DFT-r2SCAN run on P substituting for Cu in amorphous Cu50Zr50, mean value over the sites sampled (remark: this method missed its lab check; a learned potential made the glass; only 1 site gave a value; sites were chosen for an easy hop of the host's atom) finished: activation energy of the vacancy hop relative to Cu's own (barrier difference less binding) = 0.41 eV